At the r2SCAN+SOC level, the Ca_{Pd} defect in PdTa (space group P4/nmm) (1 in 16) (remark: doubtful: it includes the strain energy of another functional's geometry) shows a substitution energy of 3.2 eV.